* Zr₈N₅ (P4̄m2, no. 115): r²SCAN bulk modulus 193 GPa
* CaNiGa₂ (Cmcm, no. 63): r²SCAN bulk modulus 67 GPa